- AgSbO(SeO<sub>3</sub>)<sub>2</sub> (space group Cmcm): r2SCAN and r2SCAN+rVV10 (remark: has imaginary modes) highest LO frequency of the IR-active modes 879 cm^-1